Simulation summary

GeO₅SrZr [No. 15]
functional: r2SCAN meta-GGA
shear modulus G: 46.8 GPa
Young's modulus: 122 GPa
transverse contraction ratio: 0.31
density ρ: 4.87 g cm⁻³
incompressibility K: 102 GPa
universal elastic anisotropy (A_U): 3.5

InTiTaO₆ (indium titanium tantalum oxide) [No. 163]
functional: r2SCAN meta-GGA
shear modulus G: 87.8 GPa
Young's modulus: 228 GPa
transverse contraction ratio: 0.30
density ρ: 6.97 g cm⁻³
incompressibility K: 178 GPa
universal elastic anisotropy (A_U): 0.24

SrCuSn2 [Cmcm]
functional: r2SCAN meta-GGA
shear modulus G: 28.9 GPa
Young's modulus: 73.7 GPa
transverse contraction ratio: 0.28
density ρ: 6.33 g cm⁻³
incompressibility K: 53.3 GPa
universal elastic anisotropy (A_U): 0.37

InSn2Se4 [I-42d]
functional: r2SCAN+rVV10
shear modulus G: 16.4 GPa
Young's modulus: 42.8 GPa
transverse contraction ratio: 0.31
density ρ: 5.67 g cm⁻³
incompressibility K: 36.0 GPa
universal elastic anisotropy (A_U): 0.85

CuAgGa intermetallic [No. 12]
functional: r2SCAN meta-GGA
shear modulus G: 31.3 GPa
Young's modulus: 85.6 GPa
transverse contraction ratio: 0.37
density ρ: 8.88 g cm⁻³
incompressibility K: 104 GPa
universal elastic anisotropy (A_U): 2.9

CaPdGe₂ (calcium palladium germanide) [No. 63]
functional: r2SCAN meta-GGA
shear modulus G: 28.0 GPa
Young's modulus: 75.2 GPa
transverse contraction ratio: 0.34
density ρ: 6.01 g cm⁻³
incompressibility K: 76.1 GPa
universal elastic anisotropy (A_U): 0.67

Mg4NbPt5 [P4/mmm]
functional: r2SCAN meta-GGA
shear modulus G: 73.0 GPa
Young's modulus: 189 GPa
transverse contraction ratio: 0.29
density ρ: 12.4 g cm⁻³
incompressibility K: 151 GPa
universal elastic anisotropy (A_U): 0.73

Na₃O₃Sb [No. 217]
functional: r2SCAN meta-GGA
shear modulus G: 32.8 GPa
Young's modulus: 79.4 GPa
transverse contraction ratio: 0.21
density ρ: 3.74 g cm⁻³
incompressibility K: 45.7 GPa
universal elastic anisotropy (A_U): 0.00

HgCd₂ intermetallic [No. 139]
functional: r2SCAN meta-GGA
shear modulus G: 12.6 GPa
Young's modulus: 34.9 GPa
transverse contraction ratio: 0.38
density ρ: 10.3 g cm⁻³
incompressibility K: 44.5 GPa
universal elastic anisotropy (A_U): 6.3

Na₁₀SrSn₁₂ intermetallic [No. 217]
functional: r2SCAN meta-GGA
shear modulus G: 12.3 GPa
Young's modulus: 31.4 GPa
transverse contraction ratio: 0.27
density ρ: 4.05 g cm⁻³
incompressibility K: 23.2 GPa
universal elastic anisotropy (A_U): 0.58

PtZn₂Ga intermetallic [No. 194]
functional: r2SCAN meta-GGA
shear modulus G: 47.5 GPa
Young's modulus: 128 GPa
transverse contraction ratio: 0.34
density ρ: 10.5 g cm⁻³
incompressibility K: 133 GPa
universal elastic anisotropy (A_U): 0.37

As₃GeHf₄ [No. 164]
functional: r2SCAN meta-GGA
shear modulus G: 78.6 GPa
Young's modulus: 197 GPa
transverse contraction ratio: 0.25
density ρ: 10.6 g cm⁻³
incompressibility K: 131 GPa
universal elastic anisotropy (A_U): 0.66

sodium metaaluminate [No. 92]
functional: r2SCAN meta-GGA
shear modulus G: 42.9 GPa
Young's modulus: 110 GPa
transverse contraction ratio: 0.29
density ρ: 2.74 g cm⁻³
incompressibility K: 80.4 GPa
universal elastic anisotropy (A_U): 1.2
observed: NaAlO2 (orthorhombic, Pna21): density 2.754 g/cm³

La₂MgGe (lanthanum magnesium germanide) [No. 123]
functional: r2SCAN meta-GGA
shear modulus G: 23.5 GPa
Young's modulus: 60.6 GPa
transverse contraction ratio: 0.29
density ρ: 5.44 g cm⁻³
incompressibility K: 47.9 GPa
universal elastic anisotropy (A_U): 0.38

Pd₉AuSb₂ (palladium gold antimonide) [No. 123]
functional: r2SCAN meta-GGA
shear modulus G: 46.6 GPa
Young's modulus: 128 GPa
transverse contraction ratio: 0.37
density ρ: 12.1 g cm⁻³
incompressibility K: 165 GPa
universal elastic anisotropy (A_U): 0.77

strontium selenate [No. 88]
functional: r2SCAN meta-GGA
shear modulus G: 35.5 GPa
Young's modulus: 92.3 GPa
transverse contraction ratio: 0.30
density ρ: 4.59 g cm⁻³
incompressibility K: 76.5 GPa
universal elastic anisotropy (A_U): 0.66
observed: SrSeO4 (P21/c): density 4.25 g/cm³

CaY2CBi [P4/mmm]
functional: r2SCAN meta-GGA
shear modulus G: 52.6 GPa
Young's modulus: 126 GPa
transverse contraction ratio: 0.20
density ρ: 6.04 g cm⁻³
incompressibility K: 68.1 GPa
universal elastic anisotropy (A_U): 0.17

ordered CuGe₀.₇₅Si₀.₂₅O₃ [No. 25]
functional: r2SCAN+rVV10
shear modulus G: 32.2 GPa
Young's modulus: 82.5 GPa
transverse contraction ratio: 0.28
density ρ: 4.96 g cm⁻³
incompressibility K: 47.1 GPa
universal elastic anisotropy (A_U): 5.9

europium hexaboride [No. 221]
functional: r2SCAN meta-GGA
shear modulus G: 116 GPa
Young's modulus: 279 GPa
transverse contraction ratio: 0.20
density ρ: 5.03 g cm⁻³
incompressibility K: 157 GPa
universal elastic anisotropy (A_U): 1.7
observed: density 4.94 g/cm³ (cubic, CsCl type), bulk modulus 157 GPa (single crystal, 298 K, X-ray compression)

BaFPZn [No. 129]
functional: r2SCAN meta-GGA
shear modulus G: 34.2 GPa
Young's modulus: 86.2 GPa
transverse contraction ratio: 0.26
density ρ: 5.15 g cm⁻³
incompressibility K: 59.9 GPa
universal elastic anisotropy (A_U): 0.20

Sc3RuGa2Al3 [P-62m]
functional: r2SCAN meta-GGA
shear modulus G: 70.5 GPa
Young's modulus: 173 GPa
transverse contraction ratio: 0.23
density ρ: 4.79 g cm⁻³
incompressibility K: 106 GPa
universal elastic anisotropy (A_U): 0.18

CaTa3S6 [P63/mcm]
functional: r2SCAN meta-GGA
shear modulus G: 46.6 GPa
Young's modulus: 115 GPa
transverse contraction ratio: 0.24
density ρ: 6.20 g cm⁻³
incompressibility K: 69.0 GPa
universal elastic anisotropy (A_U): 0.95

LaPt2Zn2 [P4/mmm]
functional: r2SCAN meta-GGA
shear modulus G: 32.9 GPa
Young's modulus: 90.5 GPa
transverse contraction ratio: 0.37
density ρ: 11.2 g cm⁻³
incompressibility K: 119 GPa
universal elastic anisotropy (A_U): 1.5

V₂CoIrGe₂ (vanadium cobalt iridium germanide) [No. 6]
functional: r2SCAN meta-GGA
shear modulus G: 82.9 GPa
Young's modulus: 218 GPa
transverse contraction ratio: 0.31
density ρ: 9.21 g cm⁻³
incompressibility K: 196 GPa
universal elastic anisotropy (A_U): 0.14

La₄BiSe₃ (lanthanum bismuth selenide) [No. 139]
functional: r2SCAN+rVV10
shear modulus G: 34.6 GPa
Young's modulus: 88.8 GPa
transverse contraction ratio: 0.28
density ρ: 6.86 g cm⁻³
incompressibility K: 68.1 GPa
universal elastic anisotropy (A_U): 2.7

Cs₂AgCl₃ (cesium silver chloride) [No. 62]
functional: r2SCAN+rVV10
shear modulus G: 7.6 GPa
Young's modulus: 20.2 GPa
transverse contraction ratio: 0.32
density ρ: 3.94 g cm⁻³
incompressibility K: 18.9 GPa
universal elastic anisotropy (A_U): 0.40

Rh6In2C [Fm-3m]
functional: r2SCAN meta-GGA
shear modulus G: 87.2 GPa
Young's modulus: 231 GPa
transverse contraction ratio: 0.33
density ρ: 11.2 g cm⁻³
incompressibility K: 224 GPa
universal elastic anisotropy (A_U): 0.61

Sr2AgGe2 [C2/m]
functional: r2SCAN meta-GGA
shear modulus G: 28.4 GPa
Young's modulus: 69.5 GPa
transverse contraction ratio: 0.23
density ρ: 5.32 g cm⁻³
incompressibility K: 39.4 GPa
universal elastic anisotropy (A_U): 0.59

Mg₆SSe₅ [No. 12]
functional: r2SCAN meta-GGA
shear modulus G: 47.9 GPa
Young's modulus: 116 GPa
transverse contraction ratio: 0.21
density ρ: 3.96 g cm⁻³
incompressibility K: 68.0 GPa
universal elastic anisotropy (A_U): 0.01

Ti₆PdN (titanium palladium nitride) [No. 2]
functional: r2SCAN meta-GGA
shear modulus G: 61.5 GPa
Young's modulus: 161 GPa
transverse contraction ratio: 0.31
density ρ: 5.60 g cm⁻³
incompressibility K: 137 GPa
universal elastic anisotropy (A_U): 0.76

Ni₂AuGa₂ intermetallic [No. 127]
functional: r2SCAN meta-GGA
shear modulus G: 51.0 GPa
Young's modulus: 139 GPa
transverse contraction ratio: 0.36
density ρ: 11.3 g cm⁻³
incompressibility K: 162 GPa
universal elastic anisotropy (A_U): 0.03

Cl₂F₂K₂Mn [No. 139]
functional: r2SCAN+U
shear modulus G: 17.9 GPa
Young's modulus: 45.6 GPa
transverse contraction ratio: 0.27
density ρ: 2.79 g cm⁻³
incompressibility K: 32.0 GPa
universal elastic anisotropy (A_U): 1.3